DFT results

1. W<sub>2</sub>C in P-31m, no. 162, V_C–N complex, lowest in energy of the symmetry-distinct C sites: PBEsol on rescaled r2SCAN geometries (remark: not checked against measurements; the lowest interstitial has a host atom off its site, which may take a high barrier to reach; in the undisturbed crystal it would dissolve less, bind to vacancies more strongly and perhaps move faster; includes the vacancy's move to another kind of site) log10 of the vacancy-to-host-atom ratio at which half of the nitrogen is trapped at 100 °C -14.9, log10 of the vacancy-to-host-atom ratio at which half of the nitrogen is trapped at 400 °C -8.1, log10 of the vacancy-to-host-atom ratio at which half of the nitrogen is trapped at 800 °C -4.9